Computed values

* HfF4 surface with (100) orientation, ligand transfer F* + HBr → Br* + HF, which hands Br to a top Hf atom (originally bonded to 6 F), 1.52 nm² cell: transition-state theory on rev-vdW-DF2//r2SCAN+rVV10 (remark: r2SCAN+rVV10 missed its lab check on barriers; a lower path may exist; the products lie above the transition state) log10 of the rate per empty site in s⁻¹ for gas-phase reactant at 1 Torr crossing the barrier at 150 °C 1.6, log10 of the rate per empty site in s⁻¹ for gas-phase reactant at 1 Torr crossing the barrier at 250 °C 1.7, log10 of the rate per empty site in s⁻¹ for gas-phase reactant at 1 Torr crossing the barrier at 350 °C 1.8, log10 k (k in s⁻¹) at 150 °C, starting from the adsorbed state 6.9, log10 k (k in s⁻¹) at 250 °C, starting from the adsorbed state 8.0, log10 k (k in s⁻¹) at 350 °C, starting from the adsorbed state 8.7
* Σ7 (0001) twist grain boundary in hcp Ti: LDA + Landauer transport (remark: the same calculation in r2SCAN missed its lab check; its magnetic state is unsure) specific resistance of the spin-up channel 3.88 fΩ m², AR_↓ 3.88 fΩ m²
* bilayer with SnSe2 below and SnSSe above, AbC BaC stacking, SnSSe layered Se-Sn-S from the bottom, sites lettered from the bottom, anions in capitals, strained to a common lattice: rev-vdW-DF2 (remark: not checked against measurements) electrostatic potential of the top vacuum region relative to the bottom one -354.1 mV, interlayer shear mode frequency in the rigid-layer approximation 18.1 cm⁻¹, interlayer breathing mode frequency in the rigid-layer approximation 27.8 cm⁻¹
* perovskite CaTiO3 with 2 Er for Ti and 1 O vacancy in 8 formula units, lowest arrangement found, stress-free, space group P1, pseudocubic axes a ≤ b ≤ c, single domain at 0 K and fixed strain: r2SCAN+rVV10 with PBEsol's Born charges and ε∞ (remark: this method missed its lab check; the cell is polar, so this may be a frozen ferroelectric's response; r2SCAN+rVV10 overestimates undoped CaTiO3's permittivity) relative permittivity εr in the a direction from the D–E chord between ±1 MV/cm 51.7, induced dipole moment per unit volume along a at 1 MV/cm (stiffer bias polarity) 4.47 μC cm⁻², energy storage density at 1 MV/cm along the a axis, in the stiffer sense 2.36 J/cm³, ΔPa at E = 1 MV/cm (softer polarity) 4.51 μC cm⁻², capacitive energy density at an a-axis electric field of 1 MV/cm with the softer polarity 2.36 J/cm³
* gas-phase dissociative ionization e⁻ + Cu(acac)(py) → Cu(acac)⁺ + pyridine + 2 e⁻, acac: acetylacetonato, py: pyridine: B2GP-PLYP-D3(BJ)//ωB97X-D3(BJ) (remark: not checked against measurements; the double hybrid and the other functionals disagree) thermodynamic threshold (T = 0 K) 9.85 eV
* Cu (copper) in Fm-3m, #225, substitutional Mn-Mn pair on Cu sites, 108-site supercell: r2SCAN (remark: not checked against measurements; only an order of magnitude, with no vibrational entropy) log₁₀ K_pair at 100 °C (dilute-limit equilibrium ratio of pair concentration to the product of isolated-solute concentrations, all per host atom) 1.5, log₁₀ K_pair at 400 °C (dilute-limit equilibrium ratio of pair concentration to the product of isolated-solute concentrations, all per host atom) 1.3
* gaseous SiH3(NHtBu), name: (tert-butylamino)silane: binary-encounter-Bethe (BEB) theory on G0W0 levels//ωB97X-D3(BJ) (remark: not checked against measurements) total electron-impact ionization cross section Q_ion(70 eV) 18.5 Å², total electron-impact ionization cross section Q_ion(100 eV) 17.8 Å², total electron-impact ionization cross section Q_ion(200 eV) 13.9 Å², total electron-impact ionization cross section Q_ion(500 eV) 8.03 Å², total electron-impact ionization cross section Q_ion(1000 eV) 4.83 Å²
* 4H-SiC substrate with its polar faces covered by nitrided SiO2, O atom (bonded to 3 Si at 1.75 to 1.76 Å; 4.2 Å from the defect's centre; 3.1 Å into the amorphous SiO2 from the interface at the Si face (0001) of 4H-SiC) at an O vacancy (charge +1; spin moment 1 μB; 5.4 Å into the amorphous SiO2 from the interface at the C face (000-1) of 4H-SiC) in a stack: PBEsol ΔSCF on HSE06 geometries (remark: atoms' shifts narrowly missed their lab check; one small model of the interface; the carrier is trapped on other atoms nearby) O 1s CLS, screening part (ref. mean line inside defect-free a-SiO2) -0.57 eV
* amorphous In-Ga-Zn oxide (In:Ga:Zn = 3:1:1), In atom (bonded to 5 O at 2.03 to 2.59 Å), defect-free, quenched sample 8: LAK on r2SCAN geometries (remark: such values missed their lab check, which had only other elements; a learned potential made the glass) QCC C_Q for In-115 249 MHz
* homogeneous gas-phase addition reaction MoO2(acac)2 + CH3OH → MoO(CH3O)(acac)2(OH), acac: acetylacetonate: ωB97X-D3(BJ) (ωB97X-V for some structures) ΔrS(298 K, 1 bar) -161.9 J/(mol K), ΔZPE_rxn -0.2 kJ mol⁻¹
* an O vacancy with 2 Al in place of 2 Hf beside it near the interface of amorphous HfO2 on amorphous InGaZnO4, 0.0 Å into the amorphous HfO2 from interface 1: r2SCAN (remark: one site in one model; shallow levels aren't counted; the defect moves or rebonds away from this site; includes a wider rearrangement of the stack) energetically favored charge state with the Fermi level at the top of the valence band of amorphous InGaZnO4 2 e, stable charge state at the CBM of amorphous InGaZnO4 0.00 e
* single Ru adatom on bare rutile TiO2(110): r2SCAN+rVV10 (remark: depends on the slab's thickness) shortest distance to an O atom at the transition state of the lowest-barrier hop 1.97 Å, adatom height at the transition state of the easiest hop, relative to the clean surface's outermost atom 0.34 Å, Bader charge at the saddle point for the most favorable hop 0.45 e, adatom local spin magnetic moment, magnitude, by Hirshfeld analysis at the saddle of the minimum-barrier hop 0.00 Bohr magnetons